Computed values

transition-state theory on optB88-vdW//r²SCAN+rVV10 (no better than guessing on published processes) run on bare W(110) as against amorphous SiO2 with 4.1 × 10¹⁴ OH/cm², initial uptake of (cyclopentadienyl)tris(dimethylamido)hafnium after the inhibitor benzaldehyde (100 Pa; a full layer wherever it stays), precursor at 10 Pa (remark: r2SCAN+rVV10 missed its lab check on sticking probabilities; first steps on ideal surfaces, not a film's selectivity; one patch of a glass that a learned potential made; the slab has a lower form; this approach missed its lab check on selectivity; uptake on W(110) is rough) finished: decadic logarithm of the uptake rate ratio r(W(110))/r(SiO2) at 150 °C = -10.7, decadic logarithm of the uptake rate ratio r(W(110))/r(SiO2) at 250 °C = -10.8, decadic logarithm of the uptake rate ratio r(W(110))/r(SiO2) at 350 °C = -10.8